[PET-OMAD-S (machine-learned potential)] Nb₄CdC₂As in P6̄m2, No. 187: volume per atom = 14.8 Å3/atom
[PET-OMAD-S (machine-learned potential)] PbCd6S3Se4 in R3m: volume per atom = 22.0 Å3/atom
[PBEsol] Ti5W4Al in P4/mmm: B0 = 178 GPa
[LDA] intermetallic TiCoIrAl in P4₂22, No. 93: DOS within ~0.4 eV of EF = 0.716 states/eV per atom, spin polarization near EF = 6.50 %, largest single-site spin moment (m_max) = 0.636 Bohr magnetons
[HSE06+D3(BJ)] C₂H₂N₄O₁₂ in P2₁/c, No. 14, -2.4% biaxial strain in the (010) plane: electron band mass = 6.16 mₑ
[r2SCAN] intermetallic NbRu₄Co₃ in Cmm2, No. 35, at 1.5 GPa: magnetic moment per atom = 0.47 Bohr magnetons per atom
[PET-OMat-S (machine-learned potential)] manganese iron telluride (MnFe₃Te₄) in P4̄2m, No. 111: E_f = 0.09 eV per atom
[optPBE-vdW] ordered Ga₀.₆₂₅Al₀.₃₇₅Bi in Amm2, No. 38, on the lattice of Ga5Al3Sb8: DOS within ~0.4 eV of EF = 0.062 states/eV per atom
[PBEsol] strontium magnesium oxide (SrMgO₄) in C2, No. 5, +0.5% biaxial strain in the (100) plane: direction-averaged hole mass mh (harmonic mean) = 1.766 mₑ, median photon energy of the optical transitions = 9.435 eV, total energy per atom referenced to zero strain = 0.236 meV per atom, average in-plane normal stress (+ tensile, − compressive) = 0.941 GPa
[r2SCAN+D3(BJ)] VHf₂SSe₅ in Cm, No. 8: calculated Eg = 0.00 eV
[LDA] intermetallic VMnIrNi in Pmmm, No. 47: lowest ω_opt(Γ) (< 0 if imaginary) = 151.2 cm⁻¹
[PBEsol+SOC] zirconium manganese aluminum silicide (Zr₃MnAl₃Si₂) in P6̄2m, No. 189: DOS within ~0.2 eV of EF = 0.492 states/eV per atom
[r2SCAN+D3(BJ)] ordered Hf₀.₂₅Zr₀.₂₅Ti₀.₅SSe in C2/m, No. 12 (remark: doubtful: the gap is so narrow that the bands may be crossed or inverted): calculated Eg = 0.05 eV
[HSE06] 4H-Ge, +3% uniaxial strain along [0001]: calculated minimum vertical band gap = 0.214 eV
[PBEsol0] zinc indium lead arsenide (ZnIn₂PbAs₄) in I4̄2m, No. 121: calculated minimum vertical band gap = 0.396 eV
[CHGNet 0.3.0+D3(BJ) (machine-learned potential)] urea phase I (CH₄N₂O), at 2 GPa: lowest ω_opt(Γ) (< 0 if imaginary) = -65.21 cm⁻¹